Simulation summary

When a surface Mo atom (bonded to 10 Mo, and to Cl of the adsorbate; level with the adsorbate-free surface's top heavy atom; one of 5 alike) beside reacted SiH2Cl2 (split into SiH2 (on Mo) and 2 × Cl (on Mo)) on Mo(110) (clean surface) (coverage 0.89 per nm²) is calculated with r2SCAN on r2SCAN+rVV10 geometries (remark: other products may be lower), the atoms-in-molecules (AIM) charge on Mo in the ground state is 0.13 e, the Bader charge on core-ionised Mo, counting the hole's positive charge is -0.30 e and the spread of the Mo 3d5/2 initial-state shifts across like atoms (highest minus lowest) is 0.10 eV.